N substituting for O near the a-HfO2/a-In3GaZn2O8 interface (6.4 Å into the amorphous In3GaZn2O8 from interface 1) was studied in r2SCAN (remark: one site in one model; a metastable level in HSE06; the glass itself may hold the carrier; the same calculation in HSE06 missed its lab check), where its thermodynamic transition level ε(0/-1) relative to the valence band maximum of amorphous In3GaZn2O8 equals 0.92 eV.
The complex formed by a substitutional germanium impurity and a substitutional nitrogen impurity (Ge(Si)–N(Si)) in elemental silicon (Si) (in its lowest form at each charge) was studied in DD-r2SCAN, where its Ω_rel at q = 0 equals -17.2 Å^3, its rate of change of formation energy with (001) in-plane biaxial tensile strain at charge 0 equals 134 meV/%, its strain derivative of the defect formation energy for uniaxial stress along [110] (tensile strain positive), charge state 0, minimum over defect orientations equals 5 meV/% and its highest slope of formation energy vs. tensile strain among defect orientations, uniaxial stress along [110], charge 0 equals 121 meV/%.
Within r2SCAN-D4/SMD//B3LYP-D4, hydrolytic Si–N scission by liquid H2O in a Si(OH)3-NH2 cluster representing silicon nitride (2 further explicit waters, in pure water, associative path) (remark: this method missed its lab check; the change with temperature is unreliable; ωB97M-V's Si-N barriers are far below those from measured etch rates) is found to have a log10(k_Eyring/s⁻¹) per bond at 80 °C in pure water of 5.7 and a log10(k_Eyring/s⁻¹) per bond at 160 °C in pure water of 5.3.
Within transition-state theory on optB88-vdW//r2SCAN+rVV10, the reaction Ru(EtCp)2 → Ru(EtCp)* + EtCp* (Ru(EtCp)2 = bis(ethylcyclopentadienyl)ruthenium) at a full inhibitor layer of pyrrole (bound by pyrrole → C4H4N* + ½ H2; 4.0 per nm²) on clean Cu(111) surface (1.48 nm² cell, gas at 10 Pa) (remark: not checked against measurements; from a constrained structure, not a true saddle; the final products' energy is unknown; the inhibitors move aside, over an unknown barrier; with estimated vibrations) is found to have a log10 of the net turnover frequency in s⁻¹ at 150 °C, neglecting competing reactions of -29.4, a log10 of the net turnover frequency in s⁻¹ at 250 °C, neglecting competing reactions of -23.8 and a log10 of the net turnover frequency in s⁻¹ at 350 °C, neglecting competing reactions of -20.0.
Within RPBE, Cl substituting for Ti at the coincidence interface of C54 TiSi2(001) with Ru(0001) (one solute atom per 0.79 nm², matched at 1:3 surface cells, rotated by 29.9°, Ru strained by 2% and 1.4%, with a the shortest axis and c the longest) (remark: the same calculation in r2SCAN missed its lab check; an idealized interface, with no sites tried inside the Ru; the conductor would break within itself first) is found to have a ΔW_sep per solute atom (Rice-Wang), solute on the TiSi2 fracture surface, negative for embrittlement of -5.57 eV.
A freestanding 1.13 nm thick membrane with (112) surface orientation, made of niobium monoarsenide (NbAs) in I41md, no. 109 (10 atomic layers, unlike faces with the top one Nb-terminated, 300 K, current along [1-10], by projection on atomic spheres) was studied in r2SCAN (remark: magnetic here, unlike the bulk, perhaps spuriously; functionals differ widely on its moments; very sensitive to the Fermi level), where its relative contribution of atomic layer 1 from the top (niobium) to the ballistic conductance equals 38.5 %, its relative contribution of atomic layer 2 from the top (arsenic) to the ballistic conductance equals 2.3 %, its relative contribution of atomic layer 3 from the top (niobium) to the ballistic conductance equals 12.6 %, its relative contribution of atomic layer 4 from the top (arsenic) to the ballistic conductance equals 1.4 %, its relative contribution of atomic layer 5 from the top (niobium) to the ballistic conductance equals 8.8 % and its relative contribution of atomic layer 6 from the top (arsenic) to the ballistic conductance equals 1.0 %.
Within r2SCAN, an In atom (bonded to 6 O at 2.07 to 2.39 Å) in a-In-Ga-O (cation ratio In:Ga = 1:2) (defect-free, quenched sample 1) (remark: such values missed their lab check, which had only other elements; a learned potential made the glass) is found to have a ¹¹⁵In quadrupolar coupling constant C_Q of 239 MHz and an asymmetry ηQ of the quadrupole coupling tensor of 0.72.
Within ωB97X-D3(BJ), gaseous SiH(OMe)⁻ (doublet, anion of: hydrido(methoxo)silicon) is found to have a zero-point vibrational energy (ZPVE) of 1.289 eV, an ω_min (harmonic) of 82 cm^-1 and a highest harmonic frequency ω_max of 3018 cm^-1.
Within r2SCAN, a Ga atom (bonded to 5 O; to 4 O without the defect; 3.33 Å from the defect) at interstitial H (charge -1; as a hydroxyl; nearest metals Zn at 2.5 Å, In at 2.9 Å, Ga at 3.3 Å, Ga at 3.4 Å and Zn at 3.6 Å) in InGaZnO4 in a low-density amorphous state at 4.75 g/cm³ (remark: such values missed their lab check; a learned potential made the glass; it may ionize in a larger cell; metals trap two of the electrons, and in HSE06 such forms are almost never as stable as charge +1) is found to have a nuclear quadrupole coupling constant C_Q of ⁷¹Ga of -16.9 MHz and an asymmetry ηQ of the quadrupole coupling tensor of 0.15.
Within r2SCAN + Boltzmann transport with electron-phonon scattering, platinum ditelluride (PtTe2) in P-3m1, no. 164 (remark: this method missed its lab check on Hall coefficients for a constant mean free path; without dispersion, so weakly bound layers or chains may lie too far apart) is found to have an ordinary RH (B ∥ a, B → 0, 295 K) of -6.62 ×10⁻¹⁰ m³/C, a low-field ordinary RH (295 K, H ∥ c) of -6.17 ×10⁻¹⁰ m³/C, a direction-averaged ordinary low-field Hall coefficient RH at 295 K (negative for electrons) of -6.47 ×10⁻¹⁰ m³/C and a Hall mobility μH limited by electron-phonon scattering (T = 295 K, from orientationally averaged quantities) of 20 cm²/Vs.
The (110) APB with an in-plane rigid-body translation in carborundum (SiC) in F-43m, no. 216 (after sliding sideways from the ideal structure) was studied in HSE06 on r2SCAN geometries (remark: not checked against measurements), where its planar fault energy equals 1685 mJ/m².
Within rev-vdW-DF2 on r2SCAN+rVV10 geometries, one Kr atom in low-density amorphous form of SiO2 (remark: not checked against measurements; the glass is a bond-switching model) is found to have a solution energy at the most stable site (relative to the free gas, negative if bound, median of 5 cells) of -0.26 eV.
The mean line of the regular Si atoms inside the 4H-SiC in a stack of 4H-SiC with SiO2 films on its polar faces (model 3) was studied in HSE06 ΔSCF (remark: one small model of the interface), where its Si 2p core-level binding energy referenced to the VBM of 4H-SiC and calibrated against one experimental peak equals 99.23 eV.
Within harmonic transition-state theory on optB88-vdW//rev-vdW-DF2, the reaction Ta((CH3)3CN)(N(CH3)2)3* → Ta(CH3C(CH2)(CH3)N)(N(CH3)2)3* + H* on Al-terminated Al3Ta(110) (remark: the same calculation in rev-vdW-DF2 missed its lab check on barriers) is found to have a 200 °C forward rate constant, log10(k/s⁻¹) of -0.8, a 300 °C forward rate constant, log10(k/s⁻¹) of 1.6, a 400 °C forward rate constant, log10(k/s⁻¹) of 3.3, a log10 of the backward rate constant in site⁻¹ s⁻¹ at 300 °C and unit coverages of 1.8 and a log10 of the reactive sticking probability at 300 °C of 0.0.
Within r2SCAN (VASP), Zn_Ag at the (111) intrinsic stacking fault in metallic silver (Ag) in Fm-3m, no. 225 (relative to its site in the bulk) (remark: not checked against measurements) is found to have a site energy at 1.2 Å from the fault center (hexagonal stacking) of -0.006 eV, an E_seg (cubic stacking, 3.6 Å from the fault midplane) of 0.003 eV, an E_seg (cubic stacking, 5.9 Å from the fault midplane) of 0.003 eV and an E_seg (cubic stacking, 10.7 Å from the fault midplane) of 0.001 eV.
Within r2SCAN+rVV10, NH3 on an initially clean (110) surface of NiAl (coverage 1.08 per nm², intact) is found to have a sum of the net atomic Bader charges over the adsorbate of -0.04 e and a ΔΦ of -1.09 eV.